Calculations on a surface O atom (bonded to Si, and to Ga of the adsorbate; accepting an H bond from O; 0.4 Å below the adsorbate-free surface's top heavy atom) beside reacted Ga(NMe2)3 (turned into C6H19GaN3 (with H from the slab, on O)) on silanol-terminated SiO2 (α-cristobalite, (101) face) with 4.9 single ≡Si–OH sites per nm² (surface coverage 0.61 nm⁻²) with r²SCAN+rVV10 (remark: other products may be lower) yield a d_O-Si of 1.60 Å, an interatomic distance of the O-Ga bond (substrate to adsorbate) of 1.84 Å and a H-to-acceptor distance in the hydrogen bond received from oxygen of 2.27 Å.